[r²SCAN] hexagonal Zr2VIr3 in P63/mmc, 193Ir Mössbauer parameters: Ir quadrupole splitting = -2.71 mm/s, electric field gradient (EFG) Vzz at iridium nuclei = -17.4 ×10²¹ V/m², asymmetry parameter of the electric field gradient at Ir = 0.22
[r2SCAN+rVV10] tetragonal Ca2AuBi in P4/mmm, 197Au Mössbauer parameters: Au quadrupole splitting = -1.30 mm/s, electric field gradient (EFG) Vzz at gold nuclei = -12.3 ×10²¹ V/m², asymmetry parameter of the electric field gradient at Au = 0.00
[r²SCAN] monoclinic Na2Hg2IrO6 in C2/m, 193Ir Mössbauer parameters: Ir quadrupole splitting = -7.38 mm/s, electric field gradient (EFG) Vzz at iridium nuclei = -47.8 ×10²¹ V/m², asymmetry parameter of the electric field gradient at Ir = 0.10
[r²SCAN] tetragonal RhIrPt in P4/nmm, 193Ir Mössbauer parameters: Ir quadrupole splitting = -0.21 mm/s, electric field gradient (EFG) Vzz at iridium nuclei = -1.34 ×10²¹ V/m², asymmetry parameter of the electric field gradient at Ir = 0.00
[r²SCAN] tetragonal Ca3AgAu4 in P4/mmm, 197Au Mössbauer parameters: Au quadrupole splitting = 1.32 mm/s, electric field gradient (EFG) Vzz at gold nuclei = 10.9 ×10²¹ V/m², asymmetry parameter of the electric field gradient at Au = 0.94
[r2SCAN+rVV10] triclinic C6H7AuN4 in P-1, 197Au Mössbauer parameters: Au quadrupole splitting = -9.95 mm/s, electric field gradient (EFG) Vzz at gold nuclei = -93.8 ×10²¹ V/m², asymmetry parameter of the electric field gradient at Au = 0.02
[r²SCAN] orthorhombic Sr2RhIr in Amm2, 193Ir Mössbauer parameters: Ir quadrupole splitting = 0.85 mm/s, electric field gradient (EFG) Vzz at iridium nuclei = 4.95 ×10²¹ V/m², asymmetry parameter of the electric field gradient at Ir = 0.87
[r²SCAN] monoclinic Ir2Ga9 in P21/c, 193Ir Mössbauer parameters: Ir quadrupole splitting = 0.75 mm/s, electric field gradient (EFG) Vzz at iridium nuclei = 4.42 ×10²¹ V/m², asymmetry parameter of the electric field gradient at Ir = 0.79